Simulation summary

compound, space group, system, method, surface energy per unit area [J/m^2]
BaLa2MnS5, I4/mcm, "(101) surface, ending in half a plane of S over S and La", r²SCAN, 0.74
BeZnSe2, No. 33, "(100)-oriented surface, BeZnSe2 termination above BeZnSe2", r²SCAN, 0.43
Cu4KS3, No. 123, "(102)-oriented surface, Cu termination above Cu and S", r²SCAN, 0.28
La5Si3, I4/mcm, "(101) surface, ending in half a plane of La over La and Si", r²SCAN, 0.90
pyrite-type RuS2, -, "(110)-oriented surface, S termination above Ru2S2", r²SCAN, 1.65
Sc4Se3S, Cmmm, "(201) surface, ending in Sc over Sc2Se3S", r²SCAN, 0.54
cubic perovskite MnSrO3, -, "(211)-oriented surface, half a layer of O termination above SrMnO", r2SCAN+U, 1.32
K3Mn2O8, R-3m, "(01-12) surface, ending in O over K", r²SCAN, 0.28
CuSrSF, No. 129, "(100)-oriented surface, CuSrSF termination above CuSrSF", r²SCAN, 0.69
Fe2BaP2, No. 139, "(101)-oriented surface, half a layer of Ba termination above Fe", r²SCAN, 1.06
LiH2AsO4, No. 33, "(100)-oriented surface, H (out of LiH2) termination above O, O, As, 2 O, LiH2, LiH (out of LiH2) and O", r²SCAN, 0.42
CoSc7I12, R-3, "(11-20) surface, ending in I over I, I and Sc", r2SCAN+rVV10, 0.21